Computed values

Calculations on the reaction GeH3SiH3(g) → GeH2SiH3* + H* (dissociative adsorption) at neighbouring atoms of two dimers in one row (bare Ge and bare Ge) on adsorbate-free Ge(001)-(2×1) (2.56 nm² cell) with HSE06-D3(BJ)//r2SCAN+rVV10 (remark: r2SCAN+rVV10 missed its lab check on barriers) yield an activation energy from the adsorbed state of 0.67 eV, a relative energy of the transition state (zero = separated reactants) of -0.11 eV, a barrier for the reverse reaction of 1.64 eV and a maximum uphill energy along the reaction pathway, from any state to any later one of 0.67 eV.

Calculations on the reaction O-H* + LaCp3 → O-La(C5H5)2* + CpH (first ligand exchange) on OH-terminated α-cristobalite SiO2(101) with 4.9 OH nm⁻² as single silanols (1.63 nm² cell) with r2SCAN+rVV10 (remark: this method missed its lab check on barriers) yield an activation energy from the adsorbed state of 0.72 eV, a transition state energy E_TS referenced to the non-interacting reactants of -0.90 eV and a reverse activation energy relative to the adsorbed products of 0.44 eV.

With ωB97M-V//r2SCAN+rVV10, we obtain for the reaction Cr(CO)6 → Cr(CO)5* + CO (neutral ligand's displacement) on β-Si3N4(0001) with 6.0 NH2 and 6.0 NH per nm² (1.50 nm² cell) (remark: not checked against measurements) an activation energy from the adsorbed state of 1.51 eV, a relative energy of the transition state (zero = separated reactants) of 1.05 eV, a reverse activation energy from the adsorbed products of 0.92 eV and an overall energy barrier including desorption (largest rise from any state to a later one) of 1.51 eV.

Calculations on the ligand transfer F* + Zn(C2H5)2 → C2H5* + ZnF(C2H5), which hands C2H5 to a top Al atom (originally bonded to 2 O and 2 F) on fluorinated α-Al2O3(0001), with 10.2 F per nm² (1.37 nm² cell) with r2SCAN+rVV10 (remark: this method missed its lab check on barriers; the starting site has a lower form) yield an activation energy from the adsorbed state of 0.06 eV, an apparent activation barrier relative to the separated reactants of -0.75 eV and a reverse activation energy from the adsorbed products of 0.04 eV.

With r2SCAN+rVV10, we obtain for the etch step *CoF + *F → CoF2(g) (the Co is an adatom, and takes F from the terrace) on Co(0001) with 10.7×10¹⁴ F/cm² on its terrace (0.84 nm² cell) (remark: not checked against measurements; no saddle was found) an E_TS − E_IS of 0.00 eV.

Calculations on the etch step (*Si)2(*SiH)Si• + CH3F(g) → (*Si)2(*SiH)SiF + CH3(g) (the dangling bond taking F from CH3F) on Si(100)-(2×1):H with one H per dimer atom (1.18 nm² cell) with HSE06-D3(BJ)//r2SCAN+rVV10 (remark: this method missed its lab check on barriers; semilocal DFT tends to lower or remove radicals' barriers) yield an activation energy from the adsorbed state of 1.00 eV, a transition state energy E_TS referenced to the free reactants of 0.79 eV, a reverse activation energy relative to the adsorbed products of 1.74 eV and an overall energy barrier (largest increase from any state to a subsequent one, including desorption) of 1.00 eV.

With rev-vdW-DF2//r2SCAN+rVV10, we obtain for the reaction NH2* → NH* + H* (decomposition of an adsorbed fragment; the group's H moves to a surface C atom that is bonded to its site) at the two atoms of one dimer (C-NH2 and bare C) on otherwise H-saturated diamond(001)-2×1 slab (1.01 nm² cell) (remark: r2SCAN+rVV10 missed its lab check on barriers) an E_a from the start of the path of 1.39 eV and a barrier for the reverse reaction of 1.68 eV.

Calculations on the etch step (*C)3Si• + CH2F2(g) → (*C)3SiF + CH2F(g) (the dangling bond taking F from CH2F2) on 4H-SiC(0001) with a single hydrogen atom chemisorbed on each first-layer Si atom (0.98 nm² cell) with HSE06-D3(BJ)//r2SCAN+rVV10 with a CCSD(T) cluster correction (remark: this method missed its lab check on barriers; on the hexagonally stacked one of this polytype's two terraces; semilocal DFT tends to lower or remove radicals' barriers) yield an activation energy from the adsorbed state of 1.18 eV, a transition state energy E_TS referenced to the free reactants of 1.05 eV, a reverse activation energy relative to the adsorbed products of 2.75 eV and an overall energy barrier (largest increase from any state to a subsequent one, including desorption) of 1.18 eV.

Calculations on the ligand transfer F* + Sn(acac)2 → acac* + SnF(acac), which hands acac to the added Hf atom (originally bonded to 6 F) on HfF4(100) with one added HfF4 unit (1.52 nm² cell) with r2SCAN+rVV10 (remark: this method missed its lab check on barriers; a lower path may exist) yield an activation energy from the adsorbed state of 0.08 eV, an apparent activation barrier relative to the separated reactants of -1.60 eV and a reverse activation energy from the adsorbed products of 0.95 eV.

With rev-vdW-DF2//r2SCAN+rVV10, we obtain for the reaction O-H* + MgCp2 → O-Mg(C5H5)* + CpH (first ligand exchange) on wurtzite ZnO(10-10) surface, hydroxylated to 3.0 terminal OH nm⁻² and 3.0 bridging OH nm⁻², with 3.0 H2O nm⁻² (1.34 nm² cell) (remark: r2SCAN+rVV10 missed its lab check on barriers; a higher saddle may lie on the way; other bonds change too) an activation energy from the adsorbed state of 0.40 eV, a relative energy of the transition state (zero = separated reactants) of -0.73 eV, a reverse activation energy from the adsorbed products of 0.81 eV and an overall energy barrier including desorption (largest rise from any state to a later one) of 0.57 eV.

Calculations on the reaction N2H4(g) → NH2* + NH2* (dissociative adsorption; NH2 goes to the In rest atom and NH2 to the In adatom) at an adatom and the nearest rest atom (bare In and bare In) on clean InN(0001) with a 2×2 In-adatom reconstruction (1.30 nm² cell) with RPBE//r2SCAN+rVV10 (remark: r2SCAN+rVV10 missed its lab check on barriers; a structure isn't fully relaxed) yield an activation energy from the adsorbed state of 1.02 eV and a barrier for the reverse reaction of 2.43 eV.

Calculations on the reaction O-H* + AlBr3 → O-AlBr2* + HBr (first ligand exchange) on hydroxylated monoclinic HfO2(-111), with 2.3 terminal OH and 2.3 bridging OH per nm² (1.31 nm² cell) with HSE06-D3(BJ)//r2SCAN+rVV10 (remark: r2SCAN+rVV10 missed its lab check on barriers; a lower path may exist; other bonds change too; the saddle covers only part of the step; the saddle may be that of another motion) yield an activation energy measured from the first image of the path of 1.03 eV, a transition state energy E_TS referenced to the non-interacting reactants of -2.47 eV and an overall energy barrier including desorption (largest rise from any state to a subsequent one) of 1.33 eV.